Simulation summary

We ran r²SCAN+rVV10 on monoclinic Bi2O3(10-1) on chalcopyrite CaGeN2(001) and found that its work of separation is 1.67 J/m², its shortest distance across is 1.83 Å and its interface dipole is -0.827 eV.
When LaOCl on ZrSe2 is calculated with r²SCAN+rVV10, the binding energy is 11.3 meV/Å², the spacing is 3.35 Å and the interface dipole is -0.0918 eV.
When R-3m PtCoO2(01-12) on Pnma MoO3(100) is calculated with r²SCAN+rVV10 (remark: this method failed a lab check: work of separation), the work of separation is 0.724 J/m².
When the Cu3Ga/a-HfO2 interface is calculated with r²SCAN with HSE06 band edges (remark: a learned potential made the glass; doubtful), the hole barrier is 3.85 eV.